DFT results

formula	space group	system	method	remark	result
amorphous InGaZnO4	-	Zn atom (bonded to 4 O; 3.48 Å from the defect) at an O vacancy holding two H (charge +2; as one H on metal and a hydroxyl; the missing O was bonded to 2 Ga and 1 Zn; nearest metals Ga at 2.0 Å, Zn at 2.1 Å, Ga at 2.5 Å, Ga at 3.1 Å and In at 3.4 Å)	HSE06 on r²SCAN geometries	such values missed their lab check; a learned potential made the glass	QCC C_Q for Zn-67 15.2 MHz
the reaction AlHCl* → AlCl* + H* on Ru(0001)	-	-	optB88-vdW//rev-vdW-DF2	the same calculation in rev-vdW-DF2 missed its lab check	E_a from the adsorbed reactant 0.05 eV
M-phase (P21/c) ZrO2 (010) film with 3 layers of metal ions and vacuum on both sides	-	clean surface	r²SCAN on r²SCAN+rVV10 geometries	not checked against measurements; it may have no barrier to the lower form; only metastable	specific surface energy (mean of both faces) 2.0 J/m2; E − E(bulk monoclinic P21/c) 1141.2 meV per cation; size of the vacuum-level shift from one face to the other 0.00 eV
2H-moly disulfide	P6_3/mmc	titanium in an interstitial position (Ti_i)	HSE06	a lower state may be missing; a less sure level; less sure for a partly filled d or f shell; a charge may not be stable; this method missed its lab check	ε(+3/+2) − E_v 0.06 eV; E_c − ε(+3/+2) 1.39 eV
Si(100)-(2×1):OH,H with one OH and one H per dimer and the OH groups aligned along one side of the row	-	reaction O-H* + O-HfCl3* → (O)2HfCl2* + HCl (later ligand exchange; following O-H* + HfCl4 → O-HfCl3* + HCl; the grafted Hf is bonded to one O and one OH of the surface), lateral cell area of 1.18 nm²	RPBE//r²SCAN+rVV10	r2SCAN+rVV10 missed its lab check on barriers	activation energy 0.60 eV; reverse barrier from the adsorbed products 0.16 eV; overall activation energy, largest rise from any state to a later one, with desorption included 0.60 eV
native copper oxide modeled as Cu2O(100) with 5.6 bridging OH nm⁻²	-	reaction O-[C6H11]* + Hf(NMe2)4 → O-Hf(NMe2)3* + [C6H11]NMe2 (Hf(NMe2)4 = tetrakis(dimethylamido)hafnium) at a full inhibitor layer of 3-hexyne (bound by hexyne + H* → C6H11*; 2.8 per nm²), less one molecule per cell,, slab cell with a surface area of 1.43 nm²	r²SCAN+rVV10	an unconfirmed saddle	QTAIM charge of the reacting O atom at the transition state -1.16 e; QTAIM charge of the reacting C atom at the transition state 0.66 e; QTAIM charge of the reacting Hf atom at the transition state 2.46 e; QTAIM charge of the reacting N atom at the transition state -1.25 e
amorphous ternary oxide containing indium and zinc in a mole ratio of 1 to 1	-	O atom (bonded to 2 In and 2 Zn at 1.90 to 2.24 Å), quenched structure 3, no defects	LAK on r²SCAN geometries	such values missed their lab check; a learned potential made the glass	oxygen-17 quadrupolar coupling C_Q -1.56 MHz
gas-phase dissociative ionization e⁻ + W(tBu)F5 → W(tBu)F4 + F⁺ + 2 e⁻	-	-	PBE0-D3(BJ)//ωB97X-D3(BJ)	not checked against measurements	0 K thermochemical threshold energy 21.59 eV
Al5Mo	R-3c	carbon in an interstitial position (C_i)	LAK + defect scattering theory	not checked against measurements	Δρ_0,avg/c in the dilute limit 21.9 μΩ cm per at.%
gas-phase electron-impact dissociative ionization e + AlH3(C2H4) → AlH3⁺ + C2H4 + 2e	-	-	CCSD(T)//ωB97X-D3(BJ)	not checked against measurements	0 K thermochemical threshold energy 10.85 eV
reaction Mo((CH3)3CN)2(N(CH3)2)* → Mo((CH3)3CN)(N(CH3)2)* + (CH3)3CN* on Si-terminated tetragonal MoSi2(112)	-	-	harmonic transition-state theory on RPBE//rev-vdW-DF2	a lower path, on which other bonds change too, may exist	log10(k_1/s⁻¹), forward step, T = 200 °C 4.1; log10(k_1/s⁻¹), forward step, T = 300 °C 5.8; log10(k_1/s⁻¹), forward step, T = 400 °C 6.9; log10 k_b (s⁻¹ per site, unit coverages) at 300 °C -2.0
monoclinic hafnium(IV) oxide	-	chromium dopant on a hafnium site (Cr_Hf), charge 0, spin 1, about C1 symmetry, nucleus: O with 1 Cr at 1.89 Å and 2 Hf at 2.06 Å, 1.89 Å from the atom with the most spin	r²SCAN on HSE06 geometries	in a test radical the isotropic part was over 25% off the all-electron value	isotropic part of the ¹⁷O hyperfine tensor -1.36 MHz; anisotropic part b of the ¹⁷O hyperfine interaction (A∥ = a_iso + 2b) 2.77 MHz
aqueous [WO(C2H2O3)(OH)2(H2O)] complex	-	distorted octahedral, singlet, ligand bound by 1 alcohol O and 1 carboxyl O; ligand, in any protonation state: glycolate	ωB97M-V/SMD//B3LYP-D4 with no outer waters	-	Wiberg bond order from W to the ligand's alcohol O 0.82; Wiberg bond order of the W–O(carboxyl) bond 0.51; WBI(W–O_oxo) 1.80; lowest W–OH Wiberg bond index 0.89; WBI_max(W–OH) 0.91; Wiberg bond index between tungsten and the aqua ligand 0.19
antipolar orthorhombic (Pbca) HfO2 with Mg on 3.12% of the cation sites and compensating vacancies on 1.56% of the O sites	-	clamped to the polar phase's (111) plane at -2% biaxial strain, in its own lowest orientation, one quasi-random Hf31MgO63 cell	HSE06 on r²SCAN+rVV10 geometries	not checked against measurements	relative energy (polar Pca2_1 film = 0) -18.4 meV per formula unit
Ni3Ga	Pm-3m	(111) coherent twin boundary	r2SCAN	not checked against measurements	fault energy per unit area 30.8 mJ/m²
amorphous Al2O3 with 7.2 F per nm²	-	reaction Al* + F* + H(Me2amd)(g) → Al(Me2amd)* + HF(g) (Me2amd = N,N'-dimethylacetamidinate) at a top Al atom (originally bonded to 2 O and 2 F), 1.11 nm² cell	ωB97M-V//r²SCAN+rVV10	not checked against measurements; one patch of a glass that a learned potential made; the surface is metastable, as it has a lower form	ligand-uptake reaction energy -0.32 eV
gas-phase reaction e + MnOBr → MnO + Br⁺ + 2e	-	-	r²SCAN-D4//ωB97X-D3(BJ)	not checked against measurements	0 K thermochemical threshold energy 14.76 eV
aqueous cleavage of the Si-O bond of Si(OSiH3)2(CH3)-OSiH3 (a cluster model of a low-k organosilicate) by NH2OH (by its O)	-	3 extra explicit H2O, [etchant] = 1 M, associative pathway	PBE0-D3(BJ)/SMD//B3LYP-D4	this method missed its lab check; the change with temperature is unreliable	base-10 logarithm of the per-bond Eyring rate in s⁻¹ at 80 °C and an etchant concentration of 1 mol L⁻¹ -2.7
intermediate in the aqueous cleavage of the Ge-Ge bond of Ge(GeH3)2(OH)-GeH3 (a cluster model of germanium) by F⁻	-	3 further explicit waters, etchant at 1 mol/L, direct path with no adduct; at this point: with the bond broken and a new group on the center	ωB97M-V/SMD//B3LYP-D4	-	intrinsic atomic orbital partial charge on the central germanium atom 0.95 e; partial charge on the leaving germanium from intrinsic atomic orbital analysis -0.42 e; bond order (Wiberg) of the new Ge–F linkage 0.57
elementary step CH2CC* + * → CHCC* + H* on Cu(111)	-	-	rev-vdW-DF2	not checked against measurements	reaction energy at infinite separation of the adsorbed species 0.76 eV
amorphous oxide with a metal composition of In:Ga:Zn = 5:1:3	-	O atom (bonded to 1 In, 1 Ga and 1 Zn; 3.90 Å from the defect) at an O vacancy (charge +2; the missing O was bonded to 3 In; nearest metals In at 2.1 Å, In at 2.4 Å, In at 2.5 Å, Ga at 3.1 Å and Zn at 3.5 Å)	r2SCAN	not checked against measurements; a learned potential made the glass; without the cell's charged background, about 0.2 eV higher per unit of positive charge; with the core hole its sign may differ	initial-state O 1s core-level binding energy shift relative to the O average in the defect-free film -0.12 eV; O 1s BE shift (initial state only, same atom, defective minus pristine) 0.03 eV
the gas-phase dissociation MoCpCl(CO)⁻ → MoCl(CO) + Cp⁻	-	-	ωB97M-V//ωB97X-D3(BJ)	not checked against measurements	reaction energy for dissociation at 0 K 3.45 eV
metal–ferroelectric–metal stack (P4mm PbTiO3 (001) film, RuAl (001) electrodes with Ru termination, short-circuited)	-	TiO2-terminated film of 17 cation planes, RuAl electrodes (CsCl structure) coherently strained to the film, sharp interfaces, monodomain	PBEsol on r²SCAN+rVV10 geometries	not checked against measurements; the electrode is strained by up to 8.0%; carriers spilled into the film in r2SCAN+rVV10, so barriers and fields reflect a pinned band edge, not the interface	electric field across the film thickness (negative when opposing the polarisation) -2.3 MV/cm
conversion of adsorbed ScBr3 and adsorbed AlI2 into adsorbed AlBrI2 and adsorbed ScBr2 on Al/Sc-terminated Al3Sc(111)	-	-	harmonic transition-state theory on RPBE//rev-vdW-DF2	the barrier may be too low, as DFT didn't follow the whole path	log₁₀(k_1/s⁻¹), forward step, per site with θ = 1 for each adsorbed reactant, T = 200 °C 5.7; log₁₀(k_1/s⁻¹), forward step, per site with θ = 1 for each adsorbed reactant, T = 300 °C 6.9; log₁₀(k_1/s⁻¹), forward step, per site with θ = 1 for each adsorbed reactant, T = 400 °C 7.7; log10 k_b (s⁻¹ per site, unit coverages) at 300 °C 12.8
reaction 3 Al(CH3CH(CH2)CH3)3(g) + Cu(P(CH3)3)Cp(g) → CuAl2(s) + Al(CH3CH(CH2)CH3)2Cp(g) + 7 CH3C(CH2)CH3(g) + P(CH3)3(g) + 7/2 H2(g)	-	-	rev-vdW-DF2	this method missed its lab check, putting depositions too far uphill	reaction energy without zero-point or thermal corrections 3.68 eV; Gibbs free energy of reaction at 200 °C and 1 bar partial pressure of each gas -3.25 eV; Gibbs free energy of reaction at 300 °C and 1 bar partial pressure of each gas -4.47 eV; Gibbs free energy of reaction at 400 °C and 1 bar partial pressure of each gas -5.70 eV
the aqueous conversion of [Fe(NO3)3(H2O)2] (pentagonal bipyramidal, sextet, ligand bound by 5 O) to [Fe(NO3)3(H2O)2] (dodecahedral, sextet, ligand bound by 6 O)	-	ligand, in any protonation state: nitrate	r²SCAN-D4/SMD//B3LYP-D4 with no outer waters	not checked against measurements	standard Gibbs free energy change at 25 °C -2.1 kJ/mol
Be/Ti co-substituted wurtzite GaN with cation-site fractions of 4.17% Be and 4.17% Ti	-	zero stress, one Ga44Be2Ti2N48 special quasirandom structure (SQS), single-domain	LDA	the same calculation in r2SCAN+rVV10 missed its lab check	d33 2.8 pm/V; d31 -1.4 pm/V; d15 -3.0 pm/V; effective piezoelectric coefficient d33,f of a clamped film along c 2.05 pm/V
wurtzite AlN with 16.7% Sc on the cation sublattice, the Sc atoms occupying only every other basal plane	-	unstrained Al40Sc8N48 supercell	LDA	-	lattice constant a 3.159 Å; unit-cell edge c 4.972 Å
amorphous ternary oxide containing indium and zinc in a mole ratio of 5 to 1	-	O atom (bonded to 3 In; 3.55 Å from the defect) at an O vacancy (charge 0; the missing O was bonded to 3 In; nearest metals In at 1.9 Å, In at 2.5 Å, In at 2.5 Å, In at 3.1 Å and In at 3.3 Å)	r2SCAN	such values missed their lab check; a learned potential made the glass; it may ionize in a larger cell	oxygen-17 quadrupolar coupling C_Q 3.73 MHz; asymmetry parameter η of the electric field gradient tensor 0.84
W(NtBu)2(NMe2)2 adsorbed on TiN(111), with a full layer of O in the places of the next N	-	not dissociated, surface concentration 0.68E14 cm-2	rev-vdW-DF2	not checked against measurements; an idealized termination; a bond of the surface opens	E_ads (negative for stable adsorption) -1.57 eV
aqueous Si-O scission with HF2⁻ as the etching species (Si(OH)F2-OSi(OH)3 cluster for SiO2)	-	3 extra explicit H2O, [etchant] = 1 M, associative pathway	LC-ωPBE-D3(BJ)/SMD//B3LYP-D4	this method missed its lab check	ΔG_PC relative to isolated reactants (T = 25 °C) -16.4 kJ/mol
alpha-cobalt metal	-	niobium-vacancy pair (Nb_Co–V_Co), most stable configuration on the diffusion path	RPBE	-	solute local moment -0.6 Bohr magnetons; defect-induced change in total magnetic moment -5.5 Bohr magnetons